DFT results

Calculations on Pd₃Au₄In in Immm, #71 with r²SCAN yield an average Bader volume per Pd atom of 16.1 Å³, an average Bader volume per Au atom of 17.8 Å³ and an average Bader volume per In atom of 14.6 Å³.

Calculations on Zn₂InCr₃S₈ in R-3m, #166 with r²SCAN yield a bulk modulus divided by modulus of rigidity of 2.06, a longitudinal sound velocity v_L of 5.95 km/s, a S-wave velocity V_S of 3.23 km/s, a mean sound velocity v_m of 3.60 km/s, a Debye temperature of 404 K and a minimum phonon thermal conductivity of 0.98 W/mK.

With r²SCAN, we obtain for α-SmB₃O₆ a 11 component of the elastic stiffness tensor in Voigt notation of 205 GPa, a 12 component of the elastic stiffness tensor in Voigt notation of 74.7 GPa, a 13 component of the elastic stiffness tensor in Voigt notation of 115 GPa, a 22 component of the elastic stiffness tensor in Voigt notation of 247 GPa, a 23 component of the elastic stiffness tensor in Voigt notation of 127 GPa and a 33 component of the elastic stiffness tensor in Voigt notation of 235 GPa.

With r²SCAN+U, we obtain for Li6FeCl8 in I4/mmm an average Li Bader charge of 0.92 e, an average Fe Bader charge of 1.36 e and an average Cl Bader charge of -0.86 e.

Calculations on Au₅Bi₂Sb₂ in C2/m, #12 with r²SCAN+rVV10 yield an unscreened Drude plasma energy of 5.00 eV, a smallest eigenvalue of the unscreened plasma frequency tensor of 4.28 eV, an energy of the lowest plasmon mode of 10.82 eV, a −Re(ε)/Im(ε) at a wavelength of 633 nm of 0.73, a solar absorptance at zero transmittance of 27 % and a T_vis of a 10 nm film of 20 %.

With r²SCAN+rVV10, we obtain for C₃₉H₃₂CuIOP₂ in P1, #1 an electric field gradient V_zz at Cu of 12.0 ×10²¹ V/m², an asymmetry parameter η of the Cu EFG tensor of 0.30, an abs(C_Q) for Cu of 63.7 MHz, a highest pure quadrupole resonance frequency of copper of 32.3 MHz, an electric field gradient V_zz at O of 16.5 ×10²¹ V/m² and an asymmetry parameter η of the O EFG tensor of 0.73.

With r²SCAN, we obtain for BaCu5Au7 in Imm2 a DOS(E_F) (with SOC) of 0.23 per eV per atom.

Calculations on SrCa8Ir2 in C2/m with r²SCAN yield an ε′(633 nm) of -4.8 and an absorptive part ε_2 of the complex permittivity for 633 nm light of 9.0.